xenon (Xe) (space group #229) by HSE06+D3 → theoretical band gap E_g 7.4 eV; vs experimental value: Xe (solid, Fm-3m): band gap = 9.27 eV
C10H4O2Se4 (space group #2), lattice fixed to that of C10H4O2S4 by r²SCAN+rVV10 → theoretical band gap E_g 0.4 eV